Calculated properties

When NO adsorbed on Rh(111) precovered with 2.5 Me-amd per nm² (1.57 nm² cell, Me-amd: N,N'-dimethylacetamidinate) is calculated with rev-vdW-DF2 (remark: this method missed its lab check on clean surfaces), the E$_{ad}$ (negative = bound) is -2.91 eV.
We ran HSE06 on r²SCAN geometries on an In atom (bonded to 5 O; to 6 O without the defect; 3.01 Å from the defect) at interstitial H (charge -1; as a hydroxyl; nearest metals Ga at 2.3 Å, Ga at 2.4 Å, In at 2.7 Å, In at 2.8 Å and In at 3.0 Å) in amorphous oxide with a metal composition of In:Ga:Zn = 2:3:1 (remark: such values missed their lab check, which had only other elements; a learned potential made the glass; metals trap two of the electrons, and in HSE06 such forms are almost never as stable as charge +1; includes a lasting rearrangement of the glass) and found that its ¹¹⁵In C_Q is 349 MHz.
When an In atom (bonded to 5 O; 2.54 Å from the defect) at an O vacancy (charge +2; the missing O was bonded to 1 In and 2 Ga; nearest metals Ga at 1.7 Å, Ga at 2.0 Å, In at 2.5 Å, Ga at 3.0 Å and Ga at 3.0 Å) in amorphous indium gallium oxide with an atomic In:Ga ratio of 1:2 is calculated with DFT (r2SCAN) (remark: such values missed their lab check, which had only other elements; a learned potential made the glass), the ¹¹⁵In C_Q is 241 MHz and the quadrupole asymmetry parameter η is 0.25.
We ran ωB97M-V/C-PCM//B3LYP-D4 on Si-O bond rupture in Si(OH)$_3$-OH induced by OH⁻ in aqueous solution (1 further explicit water, etchant at 1 mol/L, associative path) (remark: this method missed its lab check; with so few waters the separated reactants lie too high, so the etchant seems too reactive) and found that its Gibbs free energy of association of the separated reactants into the reactant complex at 25 °C is -38.1 kJ mol⁻¹, its free energy of TS1 (Si–O formation with H transfer) relative to the isolated reactants at 25 °C is 4.4 kJ mol⁻¹, its Gibbs free energy of the intermediate (adduct) relative to the separated reactants at 25 °C is -24.8 kJ mol⁻¹, its G$_{rel}$ of transition state 2 (H transfer and Si–O bond rupture, 25 °C, zero at the isolated reactants) is 4.1 kJ mol⁻¹ and its ΔG(separated reactants → product complex) at 25 °C is -37.0 kJ mol⁻¹.